First-principles data

tetragonal Hf2VMoGa2 (space group P-4m2) | DFT-PBEsol | density of states within about 0.2 eV of the Fermi level: 0.593 states/eV per atom | shear modulus (Hill average): 56.71 GPa | Young's modulus (Hill average): 152.5 GPa | elastic constant C11: 196.5 GPa | elastic constant C12: 184.6 GPa | elastic constant C13: 101.8 GPa
Pt2IrGe (space group Fmmm) | optB88-vdW | density of states within about 0.2 eV of the Fermi level: 0.673 states/eV per atom
rhombohedral LaNiPtGa (space group R3m) | DFT-PBEsol | density of states within about 0.2 eV of the Fermi level: 0.608 states/eV per atom | shear modulus (Hill average): 33.42 GPa | Young's modulus (Hill average): 90.13 GPa | elastic constant C11: 168.1 GPa | elastic constant C12: 74.47 GPa | elastic constant C13: 70.07 GPa
Heusler MgNi2Sb | MS2 | density of states within about 0.2 eV of the Fermi level: 0.405 states/eV per atom | mean Fermi velocity: 6.514 10⁵ m/s
rhombohedral Al4AsBi3 (space group R3m) | DFT-PBEsol | density of states within about 0.2 eV of the Fermi level: 0.038 states/eV per atom | shear modulus (Hill average): 24.71 GPa | Young's modulus (Hill average): 63.27 GPa | elastic constant C11: 84.43 GPa | elastic constant C12: 31.84 GPa | elastic constant C13: 26.40 GPa
CaScB4 (space group P6/mmm) | DFT (r2SCAN) | density of states within about 0.2 eV of the Fermi level: 0.194 states/eV per atom | Drude plasma energy (mean over directions): 3.945 eV | Drude plasma energy (in the basal plane): 4.739 eV | Drude plasma energy (along c): 1.330 eV | resistivity times mean free path, ρλ (mean over directions): 19.72 10⁻¹⁶ Ω m² | resistivity times mean free path, ρλ (in the basal plane): 13.75 10⁻¹⁶ Ω m²
YTi2InC (space group P4/mmm) | hybrid DFT (HSE06) | density of states within about 0.2 eV of the Fermi level: 0.553 states/eV per atom | shear modulus (Hill average): 91.38 GPa | Young's modulus (Hill average): 221.2 GPa | elastic constant C11: 270.6 GPa | elastic constant C12: 91.24 GPa | elastic constant C13: 38.84 GPa
Hf3S2Se3Te (space group P3m1), -1.6% biaxial strain in the (0001) plane | DFT (r2SCAN) | density of states within about 0.2 eV of the Fermi level: 0.168 states/eV per atom